Simulation summary

Sc4AuCu2Zn [R-3m]
functional: PET-MAD-S 1.6 (machine-learned potential)
lowest zone-center optical phonon frequency (negative if imaginary): 55.26 cm-1

BeHgZn2S4 [R3m]
functional: BEEF-vdW
lowest zone-center optical phonon frequency (negative if imaginary): 29.02 cm-1

Nb3WAl2B2 [P3m1]
functional: DFT-PBEsol
lowest zone-center optical phonon frequency (negative if imaginary): 78.17 cm-1

Ir2PtNi [Cmcm]
functional: MACE-MPA-0 (machine-learned potential)
lowest zone-center optical phonon frequency (negative if imaginary): 89.63 cm-1